First-principles data

1. TaMoN [P4/nmm], (110) surface, 4.3 Å film: DFT-PBEsol surface energy per unit area 2.5 J m-2
2. tetragonal ordered Ga₀.₂₅Al₀.₇₅As [I-42m]: mBJ calculated widest band gap in the vicinity of the Fermi level 2.182 eV, calculated gap between the highest occupied and lowest unoccupied levels 2.182 eV; vs observed: Ga0.25Al0.75As (alloy, F-43m): band gap 2.0 eV (300 K, indirect, Schottky barrier photoresponse)
3. LiSi2As3 [Imm2]: DFT-PBEsol G_VRH 24.76 GPa, Young's modulus E in the Hill approximation 64.51 GPa, Voigt-Reuss-Hill Poisson ratio ν_VRH 0.303, longitudinal wave speed cL in a polycrystal 4.841 km/s, isotropic aggregate VS 2.574 km/s, θD^el 308.8 K
4. rhombohedral BaBiO₃, Sr-for-Ba substitution, 1 in 6: PBE0 calculated widest band gap in the vicinity of the Fermi level 1.841 eV, calculated gap between the highest occupied and lowest unoccupied levels 1.841 eV
5. tetragonal Cu₂In₂NiPdZr₂ [P-4m2]: DFT-r2SCAN density of states N(E) averaged over approximately EF ± 0.4 eV 0.415 states/eV per atom
6. (1 0 1) tetragonal Ge₂Ti₂V surface [P4/mbm], 10.8 Å film: DFT-r2SCAN surface energy per unit area 2.2 J m-2
7. Rh2O3 [Pbcn], P substituting for O (site 1 of 2), 1 in 24: SevenNet-0 (machine-learned potential) substitution energy E_sub 3.0 eV
8. orthorhombic Ba₂CuO₃ [Immm], Nb-for-Cu substitution, 1 in 5: DFT-r2SCAN lattice constant a 3.817 angstrom, b-axis lattice constant 4.231 angstrom, c 13.08 angstrom, doped-site bond distance d_avg, averaged over the 4 nearest neighbours 1.952 angstrom, atomic volume change ΔΩ/Ω0 3.441 %